Calculations on a neutral Pt-on-Si antisite (6-fold site) in MgScPt4Si2 (Amm2) (24-atom cell, from the pure elements) with DFT (PBEsol) yield an E_f of 2.31 eV.
Calculations on a neutral S self-interstitial (S(i)) in Zn4Mg3S2Se5 (R3m) (42-site supercell, all Δμ = 0 relative to the elemental phases) with MACE-MPA-0 (machine-learned potential) yield an E_f of 1.20 eV.
With DFT (PBEsol), we obtain for a neutral vacancy on the Nb sublattice (v(Nb)) (site 3 of 3) in V2Nb3CN4 (P3m1) (40-site supercell, all Δμ = 0 relative to the elemental phases) an E_f of 4.00 eV.
With MACE-MPA-0 (machine-learned potential), we obtain for neutral antisite Pd on the Cu sublattice (PdCu) (site 2 of 2) in Cu6Pd6Ca (C2/m) (26-site supercell, all Δμ = 0 relative to the elemental phases) an E_f of 0.24 eV.
With r2SCAN+D3(BJ), we obtain for neutral H at an interstitial site (H(i)) in Ru3Ba2O10 (P-1) (30-site supercell, all Δμ = 0 relative to the elemental phases) an E_f of -2.06 eV.
With BLYP, we obtain for a neutral vacancy on the Rb sublattice (VRb) (13-fold site) in RhRb5SeO2 (P4/mmm) (36-site supercell, all Δμ = 0 relative to the elemental phases) (remark: doubtful: it includes the strain energy of another functional's geometry) an E_f of 1.28 eV.
With DFT (PBEsol), we obtain for neutral H at an interstitial site (H(i)) in Ni12Y (I4/mmm) (26-site supercell, all Δμ = 0 relative to the elemental phases) an E_f of -0.47 eV.
Calculations on neutral antisite Ge on the Si sublattice (GeSi) (next to 5 Si and 5 W) in W3GeSi5 (Fmm2) (27-site supercell, all Δμ = 0 relative to the elemental phases) with HSE06 hybrid DFT (remark: doubtful: it includes the strain energy of another functional's geometry) yield an E_f of 0.71 eV.
Calculations on a neutral Ga-on-In antisite (site 2 of 5) in In5Ga3P4As4 (Cm) (32-atom cell, from the pure elements) with DFT-LDA (remark: doubtful: it includes the strain energy of another functional's geometry) yield an E_f of -0.10 eV.
With r2SCAN meta-GGA, we obtain for neutral Cu at an interstitial site (Cu(i)) in rock salt KH (32-site supercell, μ_H at the H-rich limit) an E_f of 2.35 eV.
Calculations on neutral antisite Cd on the Na sublattice (CdNa) in CdNa2Br4 (Cmmm) (28-site supercell, all Δμ = 0 relative to the elemental phases) with BEEF-vdW (remark: doubtful: it includes the strain energy of another functional's geometry) yield an E_f of 3.12 eV.
With DFT (PBEsol), we obtain for a neutral vacancy on the O sublattice (VO) (4-fold site) in HfLi2Na2O4 (C2/m) (27-site supercell, all Δμ = 0 relative to the elemental phases) an E_f of 6.19 eV.